Computed values

ordered MnGa0.25Al0.75 [Pmmm] by r²SCAN => slope of ln(magnetic moment) vs. ln(volume) 0.93, K 98.2 GPa